Calculated properties

Task: estimate the r2SCAN+rVV10 result for the ligand transfer F* + SiCl3(CH3) → Cl* + SiFCl2(CH3), which hands Cl to a top Sn atom (originally bonded to 6 F) on (001)-oriented SnF4 surface (surface unit cell of 1.65 nm²) (remark: this method missed its lab check on barriers).
Answer: Ea from the adsorbed state 0.89 eV, energy of the TS referenced to the separated reactants 0.47 eV, reverse activation barrier relative to the adsorbed products 1.74 eV and overall activation barrier including product desorption (maximum energy increase from any state to a subsequent one) 0.89 eV

Q: What does HSE06+D3(BJ)//r2SCAN+rVV10 give for a 6-atom Rh cluster on Si(111), with one CH3 on each top Si atom (unreacted with the surface) (remark: the same calculation in r2SCAN+rVV10 missed its lab check; an atom lies within the surface; may include a change of the surface itself; the lowest form lies wholly beneath the top layer; the flat form isn't level)?
A: The total energy difference, heaped or upright configuration minus flat-lying configuration is 0.09 eV.

Q: What does r2SCAN on HSE06 geometries give for a pair made of gallium on the silicon site and sulfur on the oxygen site (Ga_{Si}–S_{O}) in alpha-quartz SiO2 (charge +2, spin 1/2, about C1 symmetry, nucleus: O with 1 S at 1.58 Å and 1 Si at 1.74 Å, 1.58 Å from the atom with the most spin)?
A: The ¹⁷O quadrupole coupling constant is -9.80 MHz and the N↑ − N↓ in the atom's Voronoi cell is 0.174 electrons.

Task: estimate the ωB97M-V/SMD//B3LYP-D4 result for the wet-etch step in which aqueous HF2⁻ breaks the Si-Ge bond of the SiGe cluster model SiF3-Ge(SiH3)3 (microsolvated by 3 extra waters, 1 mol/L etchant, associative route) (remark: this method missed its lab check; the change with temperature is unreliable; the vibrations don't confirm a saddle; ωB97M-V's barriers for Ge and SiGe are far above those from measured etch rates).
Answer: ΔG‡ at 80 °C (maximum rise in G from the reactants or any prior minimum) 29.6 kJ/mol and log10 of the per-bond transition state theory rate in s⁻¹ at 80 °C in 1 M etchant 8.5

Q: What does r²SCAN give for an O atom (bonded to 3 Ga; 2.47 Å from the defect) at an O vacancy with one H 2.0 Å away (charge -1; as H on metal; the missing O was bonded to 2 Ga and 2 Zn; the metals nearest to the vacant site are Ga at 1.5 Å, Zn at 1.6 Å, Ga at 2.0 Å, Zn at 2.7 Å and Zn at 2.8 Å) in amorphous Ga-Zn oxide (Ga:Zn = 2:1) (remark: not checked against measurements; a learned potential made the glass; metals trap two of the electrons; without the cell's charged background, about 0.2 eV higher per unit of positive charge; with the core hole its sign may differ)?
A: The O 1s XPS binding energy shift (initial-state approximation) referenced to the mean of all O sites in the defect-free film is 0.30 eV and the O 1s binding energy shift without final-state effects, relative to the same atom in the absence of the defect is -0.23 eV.

Task: estimate the r²SCAN result for a Zn atom (bonded to 5 O at 1.99 to 2.08 Å) in a-In–Ga–Zn–O with cation ratio In:Ga:Zn = 1:4:1 (melt-quench model no. 5, without defects) (remark: such values missed their lab check; a learned potential made the glass).
Answer: nuclear quadrupole coupling constant C_Q of ⁶⁷Zn 18.9 MHz and quadrupolar asymmetry parameter ηQ 0.21

Task: estimate the r²SCAN result for an O atom (bonded to 1 Ga and 3 Zn at 1.85 to 2.14 Å) in amorphous GaZnO_x (Ga/Zn = 1/5) (melt-quench model no. 6, without defects) (remark: such values missed their lab check; a learned potential made the glass).
Answer: ¹⁷O quadrupolar coupling constant C_Q -3.40 MHz and quadrupolar asymmetry parameter ηQ 0.82

Q: What does DD-PBE0 on HSE06 geometries give for a pair made of oxygen on the nitrogen site and titanium on the aluminum site (O_{N}–Ti_{Al}) in 2H-AlN (charge 0, spin 1, about Cs symmetry, nucleus: Al with 4 N at 1.85 to 1.90 Å, 3.19 Å from the atom with the most spin) (remark: the isotropic part lacks core polarization)?
A: The isotropic component of the aluminum-27 hyperfine interaction is 3.54 MHz and the ²⁷Al anisotropic hyperfine constant b (A∥ = a + 2b) is -0.41 MHz.